Computed values

| crystal | symmetry | theory | refractive index n | optical anisotropy Δn | observed |
|---|---|---|---|---|---|
| WNbNaO$_6$ | R3 | r²SCAN, of the electrons alone, at long wavelengths | 2.244 | 0.107 | - |
| Ti$_2$Nd$_2$O$_5$Se$_2$ | Cmmm | r²SCAN, of the electrons alone, at long wavelengths | 2.406 | 0.260 | - |
| TaNa$_3$O$_4$ | C2/m | r²SCAN, of the electrons alone, at long wavelengths | 1.635 | 0.068 | - |
| IrSbAs | P2$_1$/c | r²SCAN, of the electrons alone, at long wavelengths | 4.356 | 0.357 | - |
| Lu$_2$RbF$_7$ | Cccm | r²SCAN, of the electrons alone, at long wavelengths | 1.467 | 0.007 | - |
| ferroelectric orthorhombic ZrO$_2$ | - | r²SCAN, of the electrons alone, at long wavelengths | 2.245 | 0.068 | ZrO2 (baddeleyite, P21/c): size of the birefringence = 0.07 (greatest minus least index); ZrO2 (phase not stated): refractive index = 2.2 (mean index) |
| YSbF$_6$ | Pm | r²SCAN, of the electrons alone, at long wavelengths | 1.705 | 0.054 | - |
| CuAgTl$_2$I$_4$ | I-42m | r²SCAN, of the electrons alone | 2.482 | 0.071 | - |